Computed values

According to DFT-PBEsol, BGaLa3 (space group C2/m) has an E_f of -0.15 eV/atom. At the DFT (LDA) level, BeSe2Zn (space group Pmn21) (remark: doubtful: it includes the strain energy of another functional's geometry) shows an E_f of -0.72 eV/atom. At the DFT-r2SCAN level, CuSnBiTe3 (space group P21/m) shows an E_f of -0.16 eV/atom. According to PET-OMat-S (machine-learned potential), Co5Cu2 (space group C2/m) has an E_f of 0.09 eV/atom. According to DFT-PBEsol, ScAlGe (space group Cmcm) has an E_f of -0.65 eV/atom. At the SG4 level, Na2AuSn3 (space group P63/mmc) shows an E_f of -0.28 eV/atom. According to OFR2, BaCuSi (space group P213) (remark: doubtful: it includes the strain energy of another functional's geometry) has an E_f of -0.35 eV/atom. According to r2SCAN+D3(BJ), Magnéli phase Ti6O11 (space group P-1) (remark: doubtful: it includes the strain energy of another functional's geometry) has an E_f of -3.32 eV/atom. Measurements on Ti6O11 (P-1) find a formation enthalpy of -5248.1 kJ/mol, or -3.1996 eV/atom (298 K). At the DFT-r2SCAN level, Ag2Mg3Rh (space group P4/mmm) shows an E_f of -0.32 eV/atom. According to SevenNet-l3i5 (machine-learned potential), Al2AsInP2 (space group I-4m2) has an E_f of -0.46 eV/atom. According to rVV10, a sheet of Bi4Sb2S2Te7 (space group P1) (1 layer) has an E_f of -0.15 eV/atom. According to MS2, Br6CaMgNa2 (space group R3) (remark: doubtful: it includes the strain energy of another functional's geometry) has an E_f of -1.84 eV/atom. According to MACE-MPA-0 (machine-learned potential), CoFeMnNi2Pd2Pt5 (space group Pm) has an E_f of -0.09 eV/atom. According to BLYP+D3, Cd3S2Se (space group Cc) (remark: doubtful: it includes the strain energy of another functional's geometry) has an E_f of -0.83 eV/atom. At the DFT-HSE06 level, Ge2K2O7PbSr (space group P3) shows an E_f of -1.87 eV/atom. According to BEEF-vdW, CGe4 (space group C2/m) (remark: doubtful: it includes the strain energy of another functional's geometry) has an E_f of 0.40 eV/atom. At the rVV10 level, SbScSe2Te (space group Cm) shows an E_f of -0.88 eV/atom. According to DFT-r2SCAN, C7Hf2NbTa4 (space group I4mm) has an E_f of -0.86 eV/atom. According to DFT-r2SCAN, Ce3P4Rh4Y (space group C2) has an E_f of -1.38 eV/atom. According to DFT-PBEsol, TiRhCu (space group Cmcm) has an E_f of -0.43 eV/atom. According to rSCAN, Al2MgO6Sn (space group R3) (remark: doubtful: it includes the strain energy of another functional's geometry) has an E_f of -2.78 eV/atom. At the SevenNet-0 (machine-learned potential) level, ZrIBr2 (space group Cmcm) (remark: doubtful: it includes the strain energy of another functional's geometry) shows an E_f of -1.38 eV/atom. According to DFT-r2SCAN, MoRuGe (space group P-6m2) has an E_f of -0.13 eV/atom. According to DFT-HSE06, Fe4Pd3Ni (space group C2/m) (remark: doubtful: it includes the strain energy of another functional's geometry) has an E_f of -0.22 eV/atom.